Computed values

We ran DD-PBE0 on HSE06 geometries on an iron-on-lanthanum substitution in hexagonal La2O3 (charge +1, spin 3, about Cs symmetry, nucleus: Fe with 4 O at 1.90 to 1.92 Å, part of the defect and with the most spin) (remark: transition-metal guests' couplings missed their lab check; the orbital term is left out, and may be large) and found that its A_iso(⁵⁷Fe) is -13.6 MHz and its ⁵⁷Fe dipolar hyperfine parameter A_dip (A∥ = A_iso + 2A_dip) is -0.01 MHz.